Computed values

[r2SCAN] Pd7Ag6 (R-3m): D(E) averaged from about 0.4 eV below to about 0.4 eV above EF = 0.567 states/eV per atom
[TM] PuO2 (Fm-3m) (remark: doubtful): D(E) averaged from about 0.4 eV below to about 0.4 eV above EF = 0.825 states/eV per atom, spin polarization around the Fermi energy = 100 %
[r2SCAN] Mn4NiPd19Ga4 (I4/mmm): D(E) averaged from about 0.4 eV below to about 0.4 eV above EF = 0.563 states/eV per atom, spin polarization around the Fermi energy = -24.44 %, maximum atom-resolved spin moment = 4.245 μ_B
[r2SCAN] rock-salt TiC, Ca incorporated on the Ti sublattice, 1 out of 16: D(E) averaged from about 0.4 eV below to about 0.4 eV above EF = 0.216 states/eV per atom